Calculated properties

Formula & Space group & Functional & Result \\
\hline
Zr$_4$P$_3$Te$_2$ & R$\bar{3}$m & r²SCAN+rVV10 & net transport spin polarization along the majority-spin direction 0.0 %; v$_F$ (rms) 5.03 10⁵ m/s; lowest intraband plasma frequency over all polarization directions 0.82 eV; ρ$_{0λ}$ 22.9 10⁻¹⁶ Ω m²; ρλ along the best axis 15.7 10⁻¹⁶ Ω m²; resistivity–mean free path product along the least favorable axis 251.4 10⁻¹⁶ Ω m² \\
CsPt6P2 & I4/mmm & r2SCAN & net transport spin polarization along the majority-spin direction 0.0 %; lowest intraband plasma frequency over all polarization directions 0.58 eV; maximum plasma frequency over all directions 4.01 eV; ρ$_{0λ}$ 27.0 10⁻¹⁶ Ω m²; ρλ along the best axis 18.3 10⁻¹⁶ Ω m²; resistivity–mean free path product along the least favorable axis 604.0 10⁻¹⁶ Ω m² \\
NiAs-type NbS & P63/mmc & r2SCAN & net transport spin polarization along the majority-spin direction 0.0 %; lowest intraband plasma frequency over all polarization directions 6.17 eV; maximum plasma frequency over all directions 6.45 eV; ρ$_{0λ}$ 7.9 10⁻¹⁶ Ω m²; bulk resistivity × electron MFP along the best axis 7.6 10⁻¹⁶ Ω m²; resistivity–mean free path product along the least favorable axis 8.5 10⁻¹⁶ Ω m² \\
YGe$_3$ & Cmcm & r2SCAN & net transport spin polarization along the majority-spin direction 0.0 %; lowest intraband plasma frequency over all polarization directions 2.77 eV; maximum plasma frequency over all directions 6.24 eV; ρ$_{0λ}$ 16.6 10⁻¹⁶ Ω m²; bulk resistivity × electron MFP along the best axis 12.2 10⁻¹⁶ Ω m²; resistivity–mean free path product along the least favorable axis 41.3 10⁻¹⁶ Ω m² \\
SnSiP & P$\bar{3}$m1 & r2SCAN & net transport spin polarization along the majority-spin direction 0.0 %; lowest intraband plasma frequency over all polarization directions 0.88 eV; maximum plasma frequency over all directions 5.58 eV; ρ$_{0λ}$ 21.9 10⁻¹⁶ Ω m²; ρλ along the best axis 15.1 10⁻¹⁶ Ω m²; resistivity–mean free path product along the least favorable axis 243.2 10⁻¹⁶ Ω m² \\
YRhP & Pnma & r2SCAN & net transport spin polarization along the majority-spin direction 0.0 % \\
La$_2$V$_2$C$_3$ & C2/m & r2SCAN & net transport spin polarization along the majority-spin direction 0.0 %; lowest intraband plasma frequency over all polarization directions 1.64 eV; maximum plasma frequency over all directions 2.58 eV; ρ$_{0λ}$ 25.9 10⁻¹⁶ Ω m²; ρλ along the best axis 18.7 10⁻¹⁶ Ω m²; resistivity–mean free path product along the least favorable axis 43.6 10⁻¹⁶ Ω m² \\
Hf$_2$SeBr$_5$ & Amm2 & r2SCAN & net transport spin polarization along the majority-spin direction 0.0 %; lowest intraband plasma frequency over all polarization directions 0.13 eV; ħω_p,max (r2SCAN) 3.47 eV; ρ$_{0λ}$ 74.3 10⁻¹⁶ Ω m²; ρλ along the best axis 24.8 10⁻¹⁶ Ω m²; v$_F$ (rms) 6.11 10⁵ m/s \\
NiIrBe$_2$ & Fm$\bar{3}$m & r2SCAN & net transport spin polarization along the majority-spin direction 0.0 %; lowest intraband plasma frequency over all polarization directions 7.17 eV; maximum plasma frequency over all directions 7.17 eV; ρ$_{0λ}$ 8.9 10⁻¹⁶ Ω m²; ρλ along the best axis 8.9 10⁻¹⁶ Ω m²; resistivity–mean free path product along the least favorable axis 8.9 10⁻¹⁶ Ω m² \\
BaNi$_2$P$_4$ & I4/mmm & r2SCAN & net transport spin polarization along the majority-spin direction 0.0 %; lowest intraband plasma frequency over all polarization directions 3.43 eV; maximum plasma frequency over all directions 3.67 eV; ρ$_{0λ}$ 19.6 10⁻¹⁶ Ω m²; ρλ along the best axis 19.1 10⁻¹⁶ Ω m²; resistivity–mean free path product along the least favorable axis 20.7 10⁻¹⁶ Ω m² \\
InNb$_6$Se$_2$S$_6$ & P$\bar{3}$ & r²SCAN+rVV10 & net transport spin polarization along the majority-spin direction 0.0 %; v$_F$ (rms) 4.89 10⁵ m/s; lowest intraband plasma frequency over all polarization directions 0.38 eV; ρ$_{0λ}$ 40.1 10⁻¹⁶ Ω m²; ρλ along the best axis 13.6 10⁻¹⁶ Ω m²; maximum plasma frequency over all directions 4.29 eV \\
Ti3B4 & Immm & r2SCAN & net transport spin polarization along the majority-spin direction 0.0 %; lowest intraband plasma frequency over all polarization directions 3.21 eV; maximum plasma frequency over all directions 5.18 eV; average resistivity–mean free path product 14.2 10⁻¹⁶ Ω m²; ρλ along the best axis 8.6 10⁻¹⁶ Ω m²; resistivity–mean free path product along the least favorable axis 21.4 10⁻¹⁶ Ω m² \\
Ta$_7$B$_4$C$_4$ & Immm & r²SCAN+rVV10 & net transport spin polarization along the majority-spin direction 0.0 %; v$_F$ (rms) 6.08 10⁵ m/s; lowest intraband plasma frequency over all polarization directions 1.87 eV; ρ$_{0λ}$ 20.4 10⁻¹⁶ Ω m²; ρλ along the best axis 14.0 10⁻¹⁶ Ω m²; resistivity–mean free path product along the least favorable axis 68.1 10⁻¹⁶ Ω m² \\
D022 TaNi3 & I4/mmm & r2SCAN & net transport spin polarization along the majority-spin direction 0.0 %; lowest intraband plasma frequency over all polarization directions 4.04 eV; maximum plasma frequency over all directions 4.49 eV; ρ$_{0λ}$ 13.4 10⁻¹⁶ Ω m²; ρλ along the best axis 12.8 10⁻¹⁶ Ω m²; resistivity–mean free path product along the least favorable axis 14.7 10⁻¹⁶ Ω m² \\
CaYSi$_2$ & Amm2 & r2SCAN & net transport spin polarization along the majority-spin direction 0.0 % \\
LiNiRuGe & P4$_2$/mmc & r2SCAN & net transport spin polarization along the majority-spin direction 0.0 %; lowest intraband plasma frequency over all polarization directions 3.96 eV; maximum plasma frequency over all directions 5.55 eV; ρ$_{0λ}$ 11.6 10⁻¹⁶ Ω m²; ρλ along the best axis 10.1 10⁻¹⁶ Ω m²; resistivity–mean free path product along the least favorable axis 16.6 10⁻¹⁶ Ω m² \\
Th$_3$Cd$_2$C & P4$_1$32 & r2SCAN & net transport spin polarization along the majority-spin direction 0.0 %; lowest intraband plasma frequency over all polarization directions 1.36 eV; maximum plasma frequency over all directions 1.36 eV; ρ$_{0λ}$ 49.9 10⁻¹⁶ Ω m²; ρλ along the best axis 49.9 10⁻¹⁶ Ω m²; resistivity–mean free path product along the least favorable axis 49.9 10⁻¹⁶ Ω m² \\
Cs$_3$In$_4$Bi$_4$ & I4/mmm & PBE & net transport spin polarization along the majority-spin direction 0.0 %; plasma frequency anisotropy (ω$_p$,max − ω$_p$,min) 3.37 eV \\
RaSr & Pm-3m & r2SCAN & net transport spin polarization along the majority-spin direction 0.0 % \\
Pt$_3$Tl$_2$Pb & P6/mmm & r²SCAN+rVV10 & net transport spin polarization along the majority-spin direction 0.0 %; v$_F$ (rms) 7.11 10⁵ m/s; lowest intraband plasma frequency over all polarization directions 3.96 eV; ρ$_{0λ}$ 12.8 10⁻¹⁶ Ω m²; ρλ along the best axis 7.3 10⁻¹⁶ Ω m²; resistivity–mean free path product along the least favorable axis 20.4 10⁻¹⁶ Ω m² \\
Ni2GeP5 & C2/m & r2SCAN & net transport spin polarization along the majority-spin direction 0.0 %; lowest intraband plasma frequency over all polarization directions 1.88 eV; maximum plasma frequency over all directions 3.24 eV; ρ$_{0λ}$ 26.2 10⁻¹⁶ Ω m²; ρλ along the best axis 17.3 10⁻¹⁶ Ω m²; resistivity–mean free path product along the least favorable axis 43.5 10⁻¹⁶ Ω m² \\
ScMoC$_2$ & P6$_3$/mmc & PBEsol & net transport spin polarization along the majority-spin direction 0.0 % \\
Y2IrC2 & I4/mmm & r²SCAN+rVV10 & net transport spin polarization along the majority-spin direction 0.0 %; v$_F$ (rms) 3.37 10⁵ m/s; lowest intraband plasma frequency over all polarization directions 2.85 eV; ρ$_{0λ}$ 17.5 10⁻¹⁶ Ω m²; ρλ along the best axis 12.1 10⁻¹⁶ Ω m²; resistivity–mean free path product along the least favorable axis 22.4 10⁻¹⁶ Ω m² \\
Na$_2$RuPdAs$_2$ & P4/nmm & r2SCAN & net transport spin polarization along the majority-spin direction 0.0 %; lowest intraband plasma frequency over all polarization directions 0.71 eV; maximum plasma frequency over all directions 4.02 eV; ρ$_{0λ}$ 18.6 10⁻¹⁶ Ω m²; ρλ along the best axis 12.8 10⁻¹⁶ Ω m²; resistivity–mean free path product along the least favorable axis 211.4 10⁻¹⁶ Ω m² \\